First-principles data

LiAgTa₂O₆ (R32) was studied in GGA-PBEsol, where its incompressibility equals 165 GPa.
Within r²SCAN, the (101̄0) surface of MoN (molybdenum mononitride) (P6₃/mmc) (12.3 Å thin film) is found to have an E_vac − E_F of 4.79 eV. As measured, MoN (phase not stated) has a work function of 5.33 eV (capacitor top electrode material).
Within SevenNet-l3i5 (machine-learned potential), the (110) surface of fcc iridium (Fm3̄m) (16.3 Å thin film) is found to have a surface energy γ of 2.81 J m⁻².
A substitutional P impurity at the O site in ZnO (zinc monoxide) (P4₂/mnm) (site fraction 1/16) was studied in GGA-PBEsol, where its total spin moment per cell equals 1 μ_B and its largest single-site spin moment (m_max) equals 0.220 μ_B.
The (100) surface of Sn₇S₂Se₅ (C2/m) (8.4 Å thin film) was studied in vdW-DF, where its CBM depth below vacuum equals 4.40 eV.
Within r²SCAN, the (112̄0) surface of CoAgCu (P3m1) (6.6 Å thin film) (remark: not the ground state) is found to have a total magnetic moment per atom of 0.65 μ_B/atom.
NaAgSc₂TeSe₃ (Pmmm) was studied in DFT-LDA, where its enthalpy of formation equals -1.12 eV/atom.
Within r²SCAN, the (001) surface of W₃Mo₂Si₁₀ (C2/m) (14.8 Å thin film) is found to have an E_vac − E_F of 5.09 eV.
B substituting for C in Zr3CN2 (P-1) (1 in 4) was studied in GGA-PBEsol, where its electronic density of states near the Fermi level (within about 0.4 eV) equals 0.275 states/eV per atom.
Sc₃Cu₂AuSi₃ (Amm2) was studied in GGA-PBEsol, where its electronic density of states near the Fermi level (within about 0.4 eV) equals 0.258 states/eV per atom and its enthalpy of mixing ΔH_mix from the P31m end members ScCuSi and ScAuSi equals -5.477 meV/atom.
Within r²SCAN, the (101̄0) surface of Ge₃Si (P6₃mc) (3.5 Å layer with hydrogen surface passivation) is found to have an ionization potential (IP) of 5.09 eV.
Ga₄SbP₃ (P4̄3m) was studied in PET-MAD-S 1.6 (machine-learned potential), where its polycrystalline shear modulus in the Voigt-Reuss-Hill approximation equals 43.38 GPa, its E_VRH equals 107.5 GPa, its enthalpy of mixing ΔH_mix from the F4̄3m end members GaP and GaSb equals 66.12 meV/atom, its ν_VRH equals 0.239, its empirical-model Hv equals 6.550 GPa and its polycrystalline longitudinal sound velocity equals 5.241 km s⁻¹.
Within GGA-PBE, Al₅In₃N₄P₄ (Cm) is found to have a volumetric mass density of 4.048 g cm⁻³, an average nearest-neighbor distance of 2.109 angstrom, a lattice parameter along the a axis of 12.09 angstrom, a length of lattice vector b of 7.087 angstrom, a c-axis length of 8.646 angstrom and an angle between the a and c axes of the conventional cell of 133.1 degrees.
Within GGA-PBEsol, xenotime yttrium(III) phosphate (I4₁/amd) is found to have a highest Γ-point phonon frequency of the simulation cell of 1031 cm⁻¹.
In₂Ga₅P₅As₂ (R3m) was studied in GFN1-xTB (tight binding), where its elastic constant C44 equals 29.79 GPa.
CsKAgInCl₆ (F4̄3m) was studied in HSE, where its calculated band gap equals 2.27 eV.